Computed values

| Formula | System | Method | Remark | Result |
|---|---|---|---|---|
| film of fcc Cu(100) on monoclinic ZnWO<sub>4</sub>(110) | - | r²SCAN+rVV10 with HSE06 band edges | this method failed a lab check: a barrier's change between two metals on one substrate | electron Schottky barrier 0.80 eV; hole Schottky barrier 3.55 eV |
| C54-TiSi<sub>2</sub>(010) contact on Si(001) with B_Si at the interface | at a coverage of 1.35 × 10¹⁴ atoms cm⁻² | HSE06 | another sort of site lies lower; an idealized interface; the same calculation in r2SCAN failed its lab check | Schottky barrier height for electrons, φ<sub>Bn</sub> 0.62 eV; valence-band Schottky barrier 0.53 eV |
| Fm-3m Ir2P(100) on P-3m1 Ba3MgNb2O9(01-11) | - | r²SCAN+rVV10 with HSE06 band edges | this method failed a lab check: a barrier's change between two metals on one substrate | electron Schottky barrier 1.66 eV; hole Schottky barrier 2.60 eV |
| film of YRh<sub>5</sub> on Ge(110) | - | r²SCAN with HSE06 band edges | this method failed its lab check | electron Schottky barrier 0.53 eV; hole Schottky barrier 0.13 eV |
| monolayer HfS2 on Ir(100) | - | r²SCAN+rVV10 with HSE06 band edges | the sheet didn't stay whole; this method failed a lab check: a barrier's change between two contacts, against spectra | electron Schottky barrier 0.69 eV; hole Schottky barrier 1.363 eV |
| film of TiB<sub>2</sub> on Si(111) | - | r²SCAN with HSE06 band edges | this method failed its lab check | electron Schottky barrier 0.41 eV; hole Schottky barrier 0.71 eV |
| film of fluorite-type PrH<sub>2</sub>(110) on orthorhombic PbO(100) | - | r²SCAN+rVV10 with HSE06 band edges | this method failed a lab check: a barrier's change between two metals on one substrate; 4f levels left out | electron Schottky barrier -0.01 eV; hole Schottky barrier 2.91 eV |
| film of OsB<sub>2</sub> on GaAs(110) | - | r²SCAN with HSE06 band edges | this method failed its lab check | electron Schottky barrier 0.48 eV; hole Schottky barrier 0.75 eV |
| film of hexagonal Hf(0001) on hexagonal Na<sub>3</sub>As(0001) | - | r²SCAN+rVV10 with HSE06 band edges | this method failed a lab check: a barrier's change between two metals on one substrate | electron Schottky barrier -0.27 eV; hole Schottky barrier 0.99 eV |
| film of RhPb<sub>2</sub> on 4H-SiC(0001) | - | r²SCAN with HSE06 band edges | this method failed its lab check | electron Schottky barrier 1.27 eV; hole Schottky barrier 1.86 eV |
| film of ScSe on AlGaN<sub>2</sub>(0001) | - | r²SCAN with HSE06 band edges | this method failed its lab check | electron Schottky barrier 1.23 eV; hole Schottky barrier 2.96 eV |
| film of monoclinic Pd<sub>7</sub>Se<sub>2</sub>(001) on orthorhombic InVO<sub>4</sub>(011) | - | r²SCAN+rVV10 with HSE06 band edges | this method failed a lab check: a barrier's change between two metals on one substrate | electron Schottky barrier 1.40 eV; hole Schottky barrier 3.25 eV |
| P63/mmc Zn(0001) on Fmmm Cs2P3(111) | - | r²SCAN+rVV10 with HSE06 band edges | this method failed a lab check: a barrier's change between two metals on one substrate | electron Schottky barrier 1.09 eV; hole Schottky barrier 0.30 eV |
| fluorite-structured PbF<sub>2</sub>(110)–Ti(0001) interface | - | r²SCAN+rVV10 with HSE06 band edges | the interface didn't stay intact | electron Schottky barrier 2.23 eV |
| film of TiB<sub>2</sub> on SiGe(110) | - | r²SCAN with HSE06 band edges | this method failed its lab check | electron Schottky barrier 0.68 eV; hole Schottky barrier 0.36 eV |
| Pm-3m ScAl3(111) on I41/amd BaCu2O2(100) | - | r²SCAN+rVV10 with HSE06 band edges | this method failed a lab check: a barrier's change between two metals on one substrate | electron Schottky barrier 0.92 eV; hole Schottky barrier 1.67 eV |
| film of B2 PrMg(100) on tetragonal HfO<sub>2</sub>(001) | - | r²SCAN+rVV10 with HSE06 band edges | this method failed a lab check: a barrier's change between two metals on one substrate; 4f levels left out | electron Schottky barrier 1.31 eV; hole Schottky barrier 5.00 eV |
| Fd-3m ZrMo2(100) on P-3m1 CaI2(0001) | - | r²SCAN+rVV10 with HSE06 band edges | this method failed a lab check: a barrier's change between two metals on one substrate | electron Schottky barrier 0.67 eV; hole Schottky barrier 3.61 eV |
| Sr-terminated orthorhombic perovskite-structured SrSnO<sub>3</sub>(010)–In(101) interface | - | r²SCAN+rVV10 with HSE06 band edges | - | electron Schottky barrier 0.21 eV |
| film of delafossite PtCoO<sub>2</sub>(01-12) on P-AuBr(001) | - | r²SCAN+rVV10 with HSE06 band edges | this method failed a lab check: a barrier's change between two metals on one substrate | electron Schottky barrier 1.36 eV; hole Schottky barrier 1.14 eV |
| film of trigonal Ta<sub>2</sub>C(01-11) on chalcopyrite AgGaTe<sub>2</sub>(103) | - | r²SCAN+rVV10 with HSE06 band edges | this method failed a lab check: a barrier's change between two metals on one substrate | electron Schottky barrier 0.29 eV; hole Schottky barrier 0.77 eV |
| Zr2Pd on CdSe(0001) | - | r²SCAN with HSE06 band edges | this method failed its lab check | electron Schottky barrier -0.51 eV; hole Schottky barrier 1.93 eV |
| film of rhombohedral NiS(11-20) on SnSe(010) (Cmcm) | - | r²SCAN+rVV10 with HSE06 band edges | this method failed a lab check: a barrier's change between two metals on one substrate | electron Schottky barrier 0.55 eV; hole Schottky barrier -0.07 eV |
| Td-WTe<sub>2</sub>/1L-HfSe<sub>2</sub> junction | - | r²SCAN+rVV10 with HSE06 band edges | this method failed a lab check: a barrier's change between two contacts, against spectra | electron Schottky barrier 0.224 eV; hole Schottky barrier 0.913 eV |
| film of hexagonal WB<sub>2</sub>(10-12) on tetragonal ScVO<sub>4</sub>(110) | - | r²SCAN+rVV10 with HSE06 band edges | this method failed a lab check: a barrier's change between two metals on one substrate | electron Schottky barrier 0.38 eV; hole Schottky barrier 3.76 eV |
| monolayer ZrS2 on RuAl(110) | - | r²SCAN+rVV10 with HSE06 band edges | the sheet didn't stay whole; this method failed a lab check: a barrier's change between two contacts, against spectra | electron Schottky barrier 0.595 eV; hole Schottky barrier 1.391 eV |
| film of WC-type MoP(0001) on trigonal SnS<sub>2</sub>(0001) | - | r²SCAN+rVV10 with HSE06 band edges | this method failed a lab check: a barrier's change between two metals on one substrate | electron Schottky barrier 0.51 eV; hole Schottky barrier 1.77 eV |
| Pm-3m ScAl3(110) on I-42d CuAlTe2(110) | - | r²SCAN+rVV10 with HSE06 band edges | this method failed a lab check: a barrier's change between two metals on one substrate | electron Schottky barrier 1.38 eV; hole Schottky barrier 0.73 eV |
| film of Hf<sub>0.9</sub>Lu<sub>0.1</sub>O<sub>1.95</sub> on 1L-MoTe<sub>2</sub> | - | r²SCAN with hybrid band edges | a learned potential made the glass; this method failed its lab check | electron barrier height 1.745 eV; hole barrier height 3.071 eV |
| rock salt-structured KCl(110)–Be(0001) interface | - | r²SCAN+rVV10 with HSE06 band edges | - | electron Schottky barrier 3.38 eV |
| Pd2Ga on Si(110) | - | r²SCAN with HSE06 band edges | this method failed its lab check | electron Schottky barrier 0.62 eV; hole Schottky barrier 0.50 eV |
| monolayer h-BN on Nb(110) | - | r²SCAN+rVV10 with HSE06 band edges | - | electron Schottky barrier 1.882 eV; hole Schottky barrier 3.738 eV |